In4AsBi3 (P-43m) / PET-OMat-S (machine-learned potential) / volume per atom 37.5 Å3/atom
HfTaN (Cmmm) / HISS / volume per atom 14.2 Å3/atom